DFT results

bare CoSi2(111), ending in a Si-Co-Si trilayer, I atom (in I3Ti; bonded to Ti, and to Co of the surface) of reacted TiI4 (split into I3Ti (on Co and Si) and I (on Co and Si)), coverage 0.91 per nm² by r²SCAN on r²SCAN+rVV10 geometries (remark: other products may be lower) → initial-state Bader charge of I (no core hole) -0.30 e, Bader atomic charge q(I) in the core-hole final state, hole charge counted 0.03 e, number of electrons gained by the adsorbate on core-hole formation from Bader analysis, which overestimates the charge transfer 0.79
NiAl (Pm-3m), interstitial I, most stable site, I takes a site of Al and pushes that atom out, I next to 9 Ni and 6 Al, one Al atom moved from its own site to a site of Ni, host Ni displaced off the lattice sites by r²SCAN → net Bader charge of iodine -0.28 e, iodine atomic volume V from Bader partitioning 19.6 Å³